Si(111) surface with each topmost Si atom bonded to one H atom, etch step (*Si)GeH2(OH) + H2O(g) → *SiH + GeH2(OH)2(g) (H2O breaking the last Ge-Si back bond), supercell cross-section 1.15 nm²; rev-vdW-DF2//r2SCAN+rVV10 (remark: not checked against measurements; the reference surface relaxed to a lower form); pre-reaction adsorption energy (negative = favorable): -0.35 eV; ΣE(isolated products) − ΣE(isolated reactants): 0.18 eV; reaction energy before product desorption (relative to isolated reactants): 0.01 eV; desorption energy E_des of the volatile product: 0.17 eV
alpha-alumina, Ga_Al–C_O, C1-symmetric defect with net charge -1; r2SCAN meta-GGA; C-Ga bond distance at the defect site: 1.853 angstrom; net integrated spin magnetization: 1 Bohr magnetons
In in place of one Ni atom 4.2 Å below the Al/Ni-terminated NiAl(110) surface; rev-vdW-DF2 (remark: this method missed its lab check on pure metals); energy to replace one nickel atom with indium, referred to gaseous InH₃ less 3/2 H₂ and to ferromagnetic solid nickel: 1.14 eV
monoclinic hafnium oxide [P2₁/c], Coᵢ, charge +2, spin 1/2, about Ci symmetry, nucleus: Hf with 7 O at 2.05 to 2.23 Å and 1 Co at 2.53 Å, 2.53 Å from the atom with the most spin, mean of 2 alike; DD-PBE0 on HSE06 geometries; Voronoi atomic spin population ρ: -0.004 electrons
amorphous In-Ga-Zn oxide (In:Ga:Zn = 2:3:1), O atom (bonded to 1 In and 2 Ga; 3.65 Å from the defect) at interstitial H (charge -1; as H on metal; nearest metals Ga at 1.8 Å, In at 2.0 Å, Ga at 2.8 Å, Ga at 3.0 Å and Ga at 3.2 Å); r2SCAN meta-GGA (remark: not checked against measurements; a learned potential made the glass; usually not the lowest form at this charge; without the cell's charged background, about 0.2 eV higher per unit of positive charge; with the core hole its sign may differ); initial-state contribution to the O 1s binding energy shift from the average over O atoms in the defect-free film: -0.23 eV; initial-state oxygen 1s core-electron binding energy minus that of the same atom without the defect: -0.40 eV
tetragonal rutile tin dioxide, V_Sn, charge -1, spin 1/2, about C1 symmetry, nucleus: Sn with 6 O at 1.92 to 2.25 Å, 3.0 Å from the atom with the most spin; HSE06 hybrid DFT (remark: the state is in doubt; the isotropic part lacks core polarization); isotropic ¹¹⁹Sn hyperfine coupling constant A_iso: 58.4 MHz; anisotropic ¹¹⁹Sn hyperfine coupling constant b (A∥ = a + 2b): 2.18 MHz
rutile TiO₂ codoped with 1 Al_Ti and 1 Ta_Ti per 8 f.u., film orientation: (101), in-plane lattice: clamped to SnO₂, space group: P1, configuration: lowest in energy found, axes: ideal rutile cell; DFT-LDA (remark: the same calculation in r2SCAN+rVV10 missed its lab check; for one orientation of the dopants; r2SCAN+rVV10 missed a lab check of how strain shifts anatase's soft mode; undoped rutile TiO2 comes out much too soft); soft TO mode frequency for E ∥ a: 44 1/cm; soft TO mode frequency for E ∥ b: 44 1/cm; c-axis soft-mode frequency: 117 1/cm; soft-mode fraction of the ionic dielectric tensor component ε_ion,aa: 0.50; ratio of the soft-mode dielectric strength to the ionic permittivity along b: 0.18; fractional soft-mode contribution to ε_ion along c: 0.19
the gas-phase reaction AlMe2(NEt2) → AlMe2 + NEt2; a collision-limit estimate on ωB97M-V//PBE0-D3(BJ) (remark: not checked against measurements); log10 k∞ (s⁻¹), upper bound, 200 °C: -24.4; log10 k∞ (s⁻¹), upper bound, 300 °C: -16.7; log10 k∞ (s⁻¹), upper bound, 400 °C: -11.3
bare NiSi(010), in the setting Pnma, whose b is the shortest axis, C atom (in C8H13Pt; bonded to 3 C and Pt) of reacted Pt(MeCp)Me3 (split into C8H13Pt (on Si) and CH3 (on Si)), coverage 0.89 per nm²; PBEsol ΔSCF on r2SCAN+rVV10 geometries (remark: its lab check passed, but had no case like this; the thin slab distorts; the surface is metastable, as it has a lower form; other products may be lower; a charge-transfer final state, so the main line may lie higher); C 1s core-level binding energy (CLBE, Fermi-level reference, aligned to one measured peak): 285.19 eV
substitutional B at a site 4.0 Å below the Rh(110) surface, B does not stay on-site when relaxed; rev-vdW-DF2; B height above the topmost atoms of the clean surface: -4.67 angstrom; B off-centering distance: 1.02 angstrom; shortest d(B–Rh): 2.08 angstrom; q_Bader(B): 0.29 e; maximum relaxation distance of any host atom: 0.07 angstrom
non-crystalline SiO₂ with 4.1 surface OH groups per square nanometer, tetrakis(dimethylamido)hafnium adsorbed on a full inhibitor layer of butyl(dimethylamino)dimethylsilane (bound by SiMe2(nBu)(NMe2) + H* → SiC6H15* + C2H7N; 2.1 per nm²), less one molecule per cell,, simulation cell cross-section 1.45 nm²; transition-state theory on r2SCAN+rVV10 (remark: not checked against measurements; one patch of a glass that a learned potential made; the slab has a lower form; with estimated vibrations); Arrhenius Ea for molecular desorption at 250 °C: 1.01 eV; log10 of the frequency factor for molecular desorption in s⁻¹ at 250 °C: 19.1; decadic logarithm of the molecular desorption rate constant in s⁻¹ at 150 °C: 7.1; decadic logarithm of the molecular desorption rate constant in s⁻¹ at 250 °C: 9.4; decadic logarithm of the molecular desorption rate constant in s⁻¹ at 350 °C: 10.9
GaClBr⁺ formation from gas-phase GaClBr₂ (e⁻ + GaClBr₂ → GaClBr⁺ + Br + 2e⁻); ωB97M-V//ωB97X-D3(BJ) (remark: not checked against measurements); thermochemical threshold Eth(0 K): 11.40 eV
amorphous Al3O3N, one H2 molecule, at one cell's lowest site, centred 2.21 Å from the nearest atom of the undisturbed glass, closest contact H to O 2.04 Å, at rest; r2SCAN+rVV10 (remark: a learned potential made the glass; for the intact gas, which may also react with the glass); harmonic wavenumber ν̃ of the highest-frequency guest mode in a rigid glass matrix: 4300 1/cm; 2nd highest harmonic frequency from the guest-only partial Hessian: 830 1/cm; harmonic vibrational frequency of the guest's 3rd highest mode with the glass atoms frozen: 720 1/cm; harmonic wavenumber ν̃ of the 4th highest guest mode in a rigid glass matrix: 670 1/cm; harmonic wavenumber ν̃ of the 5th highest guest mode in a rigid glass matrix: 610 1/cm; harmonic wavenumber ν̃ of the 6th highest guest mode in a rigid glass matrix: 510 1/cm
amorphous indium gallium zinc oxide with an atomic ratio of In:Ga:Zn = 1:2:1, O atom (bonded to 2 Ga and 1 Zn; 2.93 Å from the defect) at an O vacancy (charge +2; the missing O was bonded to 1 In, 2 Ga and 1 Zn; nearest metals Ga at 2.4 Å, Zn at 2.5 Å, In at 2.5 Å, Ga at 2.8 Å and Ga at 3.6 Å); LAK on r2SCAN geometries (remark: such values missed their lab check; a learned potential made the glass); ¹⁷O C_Q: 4.09 MHz
nitrogen-decorated oxygen vacancy close to the a-Al₂O₃/bixbyite-In₂O₃(001) interface, depth in a-Al₂O₃ = 1.9 Å, relative to interface 1; HISS (remark: one site in one model; not checked against measurements); nitrogen binding energy (positive when bound, relative to the free atom) for a charge-conserving reaction at q = 0: 5.91 eV
amorphous ternary oxide containing indium and zinc in a mole ratio of 1 to 3, O atom (neighbours In at 2.08 Å (which has 5 O), Zn at 2.12 Å (5 O), Zn at 2.15 Å (4 O), In at 2.21 Å (5 O); 2.87 Å from the defect) at an O vacancy (charge +2; the missing O was bonded to 2 In and 2 Zn; nearest metals In at 1.6 Å, Zn at 2.8 Å, In at 2.8 Å, Zn at 3.2 Å and Zn at 3.2 Å); HSE06 on r2SCAN geometries (remark: such values missed their lab check; a learned potential made the glass; includes a lasting rearrangement of the glass); ¹⁷O C_Q: -3.41 MHz; EFG asymmetry parameter η: 0.86
hexagonal gallium nitride [P6₃mc], As_Ga at the inversion domain boundary with the IDB* structure on the (101̄0) plane, charge state 0; HSE06 on r2SCAN geometries (remark: not checked against measurements); segregation energy at the site closest to the fault plane (negative = bound): -0.335 eV
amorphous indium gallium zinc oxide with an atomic ratio of In:Ga:Zn = 2:1:1, O atom (neighbours Ga at 1.94 Å (which has 5 O), Zn at 2.00 Å (5 O), In at 2.10 Å (5 O)), quenched, defect-free, sample ID 1, 1 eV broadening applied, energy calibrant: measured ZnO peak; LAK with a full core hole on r2SCAN geometries (remark: such values missed their lab check; a learned potential made the glass); oxygen K-edge XAS onset (0.25 Mb cross-section threshold): 531.85 eV; O K-edge XAS centroid (528–548 eV): 538.29 eV; position of the 1st of 3 absorption peaks at the O K edge: 534.2 eV; O K-edge XAS peak position (peak 2 of 3): 538.1 eV; O K-edge XAS peak energy E_peak (3rd of 3): 543.3 eV
Ca4Ni4Ge3 [Cmcm], r2SCAN structure, axes a < b < c; r2SCAN + Boltzmann transport with a constant relaxation time (remark: this method missed its lab check on Hall coefficients for a constant mean free path; so anisotropic that a polycrystal's value can lie far from the mean); ordinary low-field Hall coefficient RH for B ∥ a at 295 K (negative for electrons): -15.8 ×10⁻¹⁰ m³/C; weak-field ordinary Hall coefficient at 295 K with the magnetic field along the b axis: 1.94 ×10⁻¹⁰ m³/C; low-field ordinary Hall coeff. (295 K, B ∥ c, n-type negative): 0.934 ×10⁻¹⁰ m³/C; ordinary ⟨RH⟩ (295 K, B → 0, orientation average): -4.30 ×10⁻¹⁰ m³/C
fluorinated wurtzite ZnO(10-10), with 11.9 F per nm²; PBEsol ΔSCF on r2SCAN+rVV10 geometries (remark: its lab check passed, but had no case like this; the surface is metastable, as it has a lower form; its calibration, in a metal, may not carry over); zinc 2p3/2 ionisation energy (interior line, approx. 6 Å below the surface, relative to vacuum, calibrated against a single measured line): 1027.70 eV
4H-silicon carbide [P6₃mc], Nb_Si, 4H structure, k site of the Si sublattice, defect charge +1, phonon-carrier scattering excluded, isotropic average; HSE06 (partly with r2SCAN force constants) + T-matrix and Boltzmann transport (remark: the same calculation in r2SCAN missed its lab check on dopants that give free carriers; the defect's scattering is probably a little low; rough, as it's largely extrapolated to long waves; from a small supercell, whose images affect the defect strongly); κph (T = 300 K, n_def = 1 × 10²¹ cm⁻³): 65.1 W/(m K)
amorphous indium gallium zinc oxide with an atomic ratio of In:Ga:Zn = 3:1:1, In atom (with a share of the trapped electrons; neighbours O at 2.15, 2.21, 2.27 and 2.28 Å; nearest metal In at 2.80 Å; 1.74 Å from the defect) at an O vacancy (charge 0; the missing O was bonded to 3 In; nearest metals In at 1.7 Å, In at 2.0 Å, In at 2.6 Å, Zn at 3.3 Å and In at 3.6 Å); LAK ΔSCF on r2SCAN geometries (remark: not checked against measurements; a learned potential made the glass); core-electron binding energy shift ΔCEBE of In 3d from the In mean in the defect-free film: -0.25 eV
bare tungsten(110), reaction Mo(NtBu)2(NMe2)2 → Mo(NtBu)2(NMe2)* + NMe2* (Mo(NtBu)2(NMe2)2 = bis(tert-butylimido)bis(dimethylamido)molybdenum) at a full inhibitor layer of butanethiol (bound by BuSH → C4H9* + S* + ½ H2; 2.7 per nm²), surface cell area 1.48 nm², p = 10 Pa; transition-state theory on optB88-vdW//r2SCAN+rVV10 (remark: not checked against measurements; an unconfirmed saddle; the inhibitors move aside, over an unknown barrier; with estimated vibrations); activation energy for reaction out of the adsorbed state from the Arrhenius equation at 250 °C: 1.46 eV; base-10 logarithm of the unimolecular rate constant from the adsorbed state in s⁻¹ at 250 °C: -4.8; decadic logarithm of the reverse reaction rate constant, k in s⁻¹, at 250 °C: 5.2; log10(forward TOF / s⁻¹) at 250 °C, without the back reaction: -10.6
the gas-phase reaction Zn(SiMe3)2 → Zn(SiMe3) + SiMe3; r2SCAN-D4//PBE0-D3(BJ); DH_298 (bond dissociation enthalpy): 242.2 kJ mol⁻¹
Hf₀.₅Zr₀.₅O₂:Y,Ge (P21/c monoclinic), Y on 6.25% and Ge on 3.12% of cation sites, compensating vacancies on 1.56% of O sites, fully relaxed, single Zr₁₅Hf₁₄Y₂GeO₆₃ SQS; r2SCAN meta-GGA; tr(ε^S)/3 (static, relative): 18.6; lowest principal low-frequency permittivity at constant strain, electronic plus ionic: 15.8; intermediate principal value of the clamped static dielectric tensor: 19.3; largest principal static dielectric constant at fixed strain: 20.9
decomposition of surface-bound CH₃C(CH₃)OH to surface-bound CH₃C(CH₂)OH and hydrogen adatom on Mo(110); harmonic transition-state theory on optB88-vdW//rev-vdW-DF2 (remark: the same calculation in rev-vdW-DF2 missed its lab check on barriers); log10(k1/s⁻¹), forward step, T = 200 °C: 9.5; log10(k1/s⁻¹), forward step, T = 300 °C: 10.1; log10(k1/s⁻¹), forward step, T = 400 °C: 10.6; log10 kb (s⁻¹ per site, unit coverages) at 300 °C: 3.0
B3-type AlN with cation-site occupancies of 25% Zn and 25% Si, fully relaxed, single Al₂₄Zn₁₂Si₁₂N₄₈ SQS; r2SCAN+rVV10; average volume per cation: 20.73 Å3
gas-phase DEA channel RuCl₂(NH₂) + e⁻ → RuCl₂ + NH₂⁻; r2SCAN-D4//ωB97X-D3(BJ) (remark: not checked against measurements); thermochemical threshold Eth(0 K): 1.75 eV
SiO₂/Mo(111) interface with a thin melt-quenched SiO₂ layer on bcc Mo, film areal density 39×10¹⁴ cm⁻², averaged over 2 structural models, A = 155 Å²; r2SCAN meta-GGA (remark: a learned potential made the layer); mean Mo–O bond distance across the interface between added atoms and substrate: 2.17 angstrom; mean Mo–Si bond distance across the interface between added atoms and substrate: 2.74 angstrom
TiN [Fm-3m], in tension along [211], other stresses relaxed; r2SCAN meta-GGA; effective elastic modulus of the slowest sound wave at tensile strain ε = 12.5%: 51.0 GPa
a-Si₃N₄ with 4.3 NH₂/nm² and 4.3 NH/nm², surface N atom (bonded to 2 H and Si, and to Hf of the adsorbate; 0.1 Å above the adsorbate-free surface's top heavy atom) beside intact adsorbed HfCl4, coverage = 0.86/nm2; r2SCAN ΔSCF on r2SCAN+rVV10 geometries (remark: its lab check passed, but had no case like this; one small patch, and a learned potential made the glass; the surface is metastable, as it has a lower form); BE(N 1s) relative to E_vac of the surface prior to adsorption (single-line experimental calibration): 403.41 eV; N 1s binding energy shift relative to the substrate peak: 2.39 eV; N 1s BE shift from the substrate line (initial-state part only): 1.73 eV; final-state (screening) contribution to the N 1s binding energy shift from the substrate line: 0.66 eV
amorphous InGaZnO₄ generated with a cooling rate of 3 K/ps, O atom (bonded to 3 In and 1 Zn at 1.99 to 2.25 Å), defect-free, melt-quenched sample 4; HSE06 on r2SCAN geometries (remark: such values missed their lab check; a learned potential made the glass; the sign means little, as η is near 1); ¹⁷O C_Q: -2.41 MHz